First-principles data

monoclinic ordered PbCdSeTe₀.₅S₀.₅ (Pc), 2/2 SL by DFT-r2SCAN -> orientationally averaged effective hole mass (harmonic average) 0.665 m0